When the gas-phase reaction Al(EtCp)(CH3)2 → Al(CH3)3 + cyclo[C(CH2)CHCHCHCH] is calculated with rev-vdW-DF2//PBE0-D3(BJ) (remark: the same calculation in ωB97M-V missed its lab check on main-group barriers; a bond opens before this saddle, over an unknown barrier), the ΔH‡ at 298 K for one step is 159.8 kJ/mol.